Computed values

Calculations on Pt substituting for Ni in TiNiSb [F-43m] (1 in 8) with HSE06 hybrid DFT (remark: doubtful: it includes the strain energy of another functional's geometry) yield a substitution energy E<sub>sub</sub> of -0.5 eV.

With r2SCAN+rVV10, we obtain for Ba<sub>3</sub>Ca<sub>3</sub>As<sub>4</sub>P<sub>2</sub> [R32, rhombohedral] (remark: doubtful: it includes the strain energy of another functional's geometry) an alloy formation enthalpy from the P-6m2 parent compounds BaCaAs<sub>2</sub> and BaCaP<sub>2</sub> of 8.266 meV per atom.

With MGGAC, we obtain for the (100) surface of Ba2CaReO6 [I4/m] (11.8 Å film) a density of electronic states g(E) within roughly 0.2 eV on either side of the Fermi level of 0.560 states/eV per atom.

Calculations on a Sr<sub>3</sub>AsSb(100) slab [Pmmn, orthorhombic] (film 9.5 angstroms in thickness) with r2SCAN meta-GGA yield an ionization energy of 3.1 eV.

With r2SCAN meta-GGA, we obtain for a V<sub>9</sub>Cu(010) slab [Cmmm, orthorhombic] (film 4.0 angstroms in thickness) an average distance from each atom to its closest neighbor of 2.336 angstrom, a separation of the film's two opposite outermost atomic planes of 1.880 angstrom and a smallest interatomic separation of 2.289 angstrom.

Calculations on MgIrO<sub>4</sub> [P2<sub>1</sub>/c, monoclinic] with DFT-LDA yield a density of electronic states g(E) within roughly 0.4 eV on either side of the Fermi level of 0.652 states/eV per atom.

With GGA-PBEsol, we obtain for the (100) surface of Fe3Pt4Ni2 [C2/m] (11.8 Å film) a magnetization M of 1.3 μB per atom.

With r2SCAN meta-GGA, we obtain for a MgYRh(10-10) slab [P-62m, hexagonal] (film 18.8 angstroms in thickness) a density of electronic states g(E) within roughly 0.2 eV on either side of the Fermi level of 0.492 states/eV per atom.

Calculations on N substituting for B in Ta2Co6B [Fm-3m] (1 in 4) with PBEsol+DMFT yield a largest paramagnetic-state d-shell local moment at long times of 0.148 μ_B and a maximum instantaneous local moment of a d shell of 1.446 μ_B.

With r2SCAN meta-GGA, we obtain for an In<sub>2</sub>S<sub>3</sub>(100) slab [Imm2, orthorhombic] (film 11.8 angstroms in thickness) an ionization energy of 6.6 eV.

With vdW-DF-C09, we obtain for a Co<sub>3</sub>Al<sub>2</sub>B<sub>2</sub>(100) slab [Cmmm, orthorhombic] (film 5.8 angstroms in thickness) (remark: doubtful: the cells may differ in a second way, such as a distortion that only some of them made, so their differences needn't come from the stated change) a density of electronic states g(E) within roughly 0.2 eV on either side of the Fermi level of 0.776 states/eV per atom and a degree of spin polarisation around E<sub>F</sub> of -22.16 %.

Calculations on a gold substitutional on silver (next to 10 Ag and 2 Ni) in NiAg<sub>8</sub> [I4/mmm, tetragonal] (on 1 of 24 sublattice sites) with r2SCAN meta-GGA yield a lattice parameter a of 8.611 angstrom, a length of lattice vector c of 4.006 angstrom, an average bond length at the dopant site (12 nearest neighbors) of 2.854 angstrom and an atomic volume change ΔΩ/Ω<sub>0</sub> of 0.058 %.

With GGA-PBEsol, we obtain for La<sub>6</sub>AgGa [C2/m, monoclinic] a lattice parameter a of 7.513 angstrom, a lattice parameter b of 7.514 angstrom and a length of lattice vector c of 9.254 angstrom.

With GGA-PBEsol, we obtain for a scandium substitutional on tantalum (site 2 of 2) in TaSi<sub>2</sub>C<sub>3</sub> [Cm, monoclinic] (on 1 of 6 sublattice sites) a substitution energy E<sub>sub</sub> of -1.1 eV.

With GGA-PBEsol, we obtain for HgSb2SeSCl2 [Cm] an average distance between Se and its 3 nearest neighbours of 2.729 angstrom and an average distance between S and its 3 nearest neighbours of 2.609 angstrom.

With GGA-PBEsol, we obtain for PtBr<sub>3</sub> [C2/c, monoclinic] (remark: doubtful) a direction-averaged hole mass m<sub>h</sub> (harmonic mean) of 1.606 m_0.

Calculations on a Ti<sub>2</sub>Mo<sub>2</sub>Ru(110) slab [I4/mmm, tetragonal] (film 4.4 angstroms in thickness) with r2SCAN+D3(BJ)-ATM yield a γ<sub>surf</sub> of 2.9 J m-2.

With AM05, we obtain for an Ag<sub>3</sub>Al(11-20) slab [P-6m2, hexagonal] (film 7.2 angstroms in thickness) a density of electronic states g(E) within roughly 0.2 eV on either side of the Fermi level of 0.280 states/eV per atom.

With DFT-LDA, we obtain for neutral nitrogen at an interstitial site in TiV<sub>3</sub>C<sub>2</sub>P<sub>2</sub> [P3m1, trigonal] (32 atoms per supercell, pure elements as reference) (remark: doubtful: it includes the strain energy of another functional's geometry) a formation energy of 1.1 eV.

Calculations on SrCa3Rh2Ag2N2 [Fmmm] with HSE06 hybrid DFT yield a bulk elastic modulus of 74 GPa.

Calculations on Sb substituting for Mo (site 1 of 2) in Mo2V2S3Te5 [P3m1] (1 in 6) with HSE06 hybrid DFT yield a maximum site-projected spin moment of 1.714 μ_B.

Calculations on the (001) surface of Pd2InSb [P21/c] (9.2 Å film) with HSE06 hybrid DFT yield an E<sub>vac</sub> − E<sub>F</sub> of 4.4 eV.

Calculations on a neutral Sc-on-Ga antisite in ScCoNiGa [F-43m] (32-atom cell, from the pure elements) with PET-OMat-S (machine-learned potential) yield a formation energy of 0.7 eV.

With DFT-LDA, we obtain for SnSeTe [C2/m] a theoretical VBM–CBM gap of 0.0 eV.

With HSE06 hybrid DFT, we obtain for RaAg<sub>2</sub>SiSe<sub>4</sub> [I222, orthorhombic] a theoretical smallest direct gap of 1.917 eV.

With HSE06 hybrid DFT, we obtain for a silicon substitutional on bismuth (site 2 of 2) in Pd<sub>3</sub>Bi [Pmma, orthorhombic] (on 1 of 8 sublattice sites) a density of electronic states g(E) within roughly 0.4 eV on either side of the Fermi level of 0.397 states/eV per atom.

Calculations on neutral copper at an interstitial site in ZrTa<sub>2</sub>Pt<sub>2</sub>Se<sub>10</sub> [P3m1, trigonal] (45 atoms/cell) with rVV10 yield a density of electronic states g(E) within roughly 0.4 eV on either side of the Fermi level of 0.303 states/eV per atom.

With HSE06 hybrid DFT, we obtain for the (0001) surface of Zn4Al [R-3m] (10.9 Å film) an E<sub>vac</sub> − E<sub>F</sub> of 4.3 eV.

Calculations on a MnFeSi(10-10) slab [P-62m, hexagonal] (film 16.4 angstroms in thickness) with HSEsol yield a density of electronic states g(E) within roughly 0.2 eV on either side of the Fermi level of 0.278 states/eV per atom, a degree of spin polarisation around E<sub>F</sub> of -32.77 % and a maximum site-projected spin moment of 3.833 μ_B.

With GGA-PBEsol, we obtain for a Sc<sub>2</sub>Te<sub>3</sub>(010) slab [Immm, orthorhombic] (film 8.7 angstroms in thickness) an ionization energy of 5.0 eV.

With r2SCAN+SOC, we obtain for a MgHfSb(001) slab [P4/nmm, tetragonal] (film 7.3 angstroms in thickness) a theoretical VBM–CBM gap of 0.0 eV.

Calculations on KHS [R3m, rhombohedral] with DD-RSH-CAM yield a theoretical widest band gap in the vicinity of the Fermi level of 6.248 eV and a theoretical E<sub>gap</sub> (HOMO-LUMO) of 6.248 eV.